First-principles data

Formula	Symmetry	Case	Functional	Result
Sn3GeO8	C2/c	-	r2SCAN	G 101 GPa; Young's modulus 262 GPa
La₄O₄Te₃Tl₂	#139	-	r2SCAN	volume 25.3 Å3/atom
BaAl2Te4	Fddd	-	r2SCAN+rVV10	volumetric mass density 4.70 g/cc; energy above the convex hull of competing phases 12 meV/atom; cohesive energy Ec 3.87 eV atom⁻¹
Co₂Mg₃	#213	(110)-oriented surface	r2SCAN	electron work function 3.49 eV